Computed values

[GGA-PBEsol] Pt₃Zn₃Sn₂ [P-6m2, no. 187], -1.5% (0001) biaxial strain: E_strained − E_unstrained = 3.461 meV atom⁻¹, average in-plane stress (tensile positive) = -2.022 GPa
[GGA-PBEsol] Si2CGe [Cm], -2% biaxial strain in the (010) plane: E_strained − E_unstrained = 8.212 meV atom⁻¹, average in-plane stress (tensile positive) = -4.095 GPa
[GGA-PBEsol] ordered CdS₀.₂Te₀.₈ [R3m, no. 160], under uniaxial strain of +1.6% in the [11-20] direction, other dimensions fixed: E_strained − E_unstrained = 1.346 meV atom⁻¹, uniaxial tensile stress (negative in compression) = 1.033 GPa
[GGA-PBEsol] Al3PAsSb [Cm], +4.5% biaxial strain in the (001) plane, other dimensions held: E_strained − E_unstrained = 44.22 meV atom⁻¹, average in-plane stress (tensile positive) = 6.018 GPa
[rev-vdW-DF2] Sn2SbS2I3 [Cmcm], +2% biaxial strain in the (010) plane: E_strained − E_unstrained = 4.859 meV atom⁻¹, average in-plane stress (tensile positive) = 1.280 GPa
[GFN1-xTB (tight binding)] ZrMo3S8 [Pmm2], +2.4% biaxial strain in the (010) plane (remark: doubtful: it relaxed to a cell whose proportions differ from the given one's by over 8%): E_strained − E_unstrained = 11.28 meV atom⁻¹, average in-plane stress (tensile positive) = 3.875 GPa
[GGA-PBEsol] vanadyl molybdate (VMoO₅) [P4/n, no. 85], +1.2% shear deformation between [001] and [110] (remark: doubtful): E_strained − E_unstrained = 0.109 meV atom⁻¹, shear component of the stress tensor = 0.189 GPa
[r²SCAN] ordered Hf₀.₅Zr₀.₅O₂ [P-4m2, no. 115], +1.2% (001) biaxial strain: E_strained − E_unstrained = 5.630 meV atom⁻¹, average in-plane stress (tensile positive) = 6.995 GPa
[PET-MAD-S 1.6+D3(BJ) (machine-learned potential)] In4Se3S [Cm], +1.5% biaxial strain in the (100) plane: E_strained − E_unstrained = 3.740 meV atom⁻¹, average in-plane stress (tensile positive) = 1.290 GPa
[PET-OMAD-S (machine-learned potential)] ordered Hf₀.₂₅Ti₀.₇₅O₂ [Cmmm, no. 65], uniaxial strain ε = +2% along [100]: E_strained − E_unstrained = 4.929 meV atom⁻¹, uniaxial tensile stress (negative in compression) = 7.150 GPa
[GFN1-xTB (tight binding)] rock-salt TiN [Fm-3m], +1.6% uniaxial strain along [001], other dimensions held: E_strained − E_unstrained = 3.161 meV atom⁻¹, uniaxial tensile stress (negative in compression) = 5.594 GPa
[GGA-PBEsol] ordered Ta₀.₅Nb₀.₅N [Imm2, no. 44], -1.5% (001) biaxial strain: E_strained − E_unstrained = 13.66 meV atom⁻¹, average in-plane stress (tensile positive) = -13.56 GPa
[GGA-PBEsol] cubic perovskite barium zirconate, uniaxial strain ε = -2% along [111]: E_strained − E_unstrained = 4.150 meV atom⁻¹, uniaxial tensile stress (negative in compression) = -4.556 GPa
[GFN1-xTB (tight binding)] ordered Si₀.₅Ge₀.₅ [P6₃/mmc, no. 194], uniaxial strain ε = +2.4% along [11-20]: E_strained − E_unstrained = 4.193 meV atom⁻¹, uniaxial tensile stress (negative in compression) = 2.380 GPa
[r²SCAN] MgZnSSe [P3m1, no. 156], (0001) biaxial strain, ε∥ = +3%, ε⊥ = 0: E_strained − E_unstrained = 15.99 meV atom⁻¹, average in-plane stress (tensile positive) = 3.606 GPa
[PBE+D4] BiGaO₃ [C2/m, no. 12], uniaxial strain ε = +1.6% along [001]: E_strained − E_unstrained = 1.276 meV atom⁻¹, uniaxial tensile stress (negative in compression) = 2.044 GPa
[GGA-PBEsol] Na₆S₅O [P31m, no. 157], -0.5% (0001) biaxial strain: E_strained − E_unstrained = 0.271 meV atom⁻¹, average in-plane stress (tensile positive) = -0.338 GPa
[EAM (force field)] FePt₂Ni [Pmmm, no. 47], uniaxial strain ε = -1.2% along [001]: E_strained − E_unstrained = 0.769 meV atom⁻¹, uniaxial tensile stress (negative in compression) = -1.705 GPa
[PET-OMat-S (machine-learned potential)] Na₃Pb₂ [C2/m, no. 12], +4.5% shear deformation between [001] and [010]: E_strained − E_unstrained = 1.534 meV atom⁻¹, shear component of the stress tensor = 0.362 GPa
[GGA-PBEsol] Ag₃Au₅ [I4/mmm, no. 139], -1% (110) biaxial strain: E_strained − E_unstrained = 1.084 meV atom⁻¹, average in-plane stress (tensile positive) = -1.078 GPa
[PET-OMat-S (machine-learned potential)] InSn5 [F222], -2% biaxial strain in the (001) plane: E_strained − E_unstrained = 5.421 meV atom⁻¹, average in-plane stress (tensile positive) = -1.606 GPa
[PET-OMat-S (machine-learned potential)] ZrTiCr2Fe2 [Amm2], -1% biaxial strain in the (010) plane: E_strained − E_unstrained = 1.930 meV atom⁻¹, average in-plane stress (tensile positive) = -2.325 GPa
[MACE-MPA-0 (machine-learned potential)] HfNb₄N₅ [I4/mmm, no. 139], uniaxial strain ε = -0.75% along [001]: E_strained − E_unstrained = 0.774 meV atom⁻¹, uniaxial tensile stress (negative in compression) = -2.914 GPa
[PET-MAD-S 1.6 (machine-learned potential)] baddeleyite-type hafnium oxide, (001) biaxial strain, ε∥ = +2.4%, ε⊥ = 0: E_strained − E_unstrained = 21.68 meV atom⁻¹, average in-plane stress (tensile positive) = 11.81 GPa